ZrBr2 (P-1) | r2SCAN+rVV10 | energy above hull: 60 meV/atom | cohesive energy: 4.44 eV/atom | density: 5.04 g/cm³; vs experimental value: ZrBr2 (phase not stated): density = 5 g/cm³
Pd5GeBi (P4/mmm) | DFT-r2SCAN | quadrupole coupling size (Bi): 96.2 MHz | highest NQR line (Bi): 16.0 MHz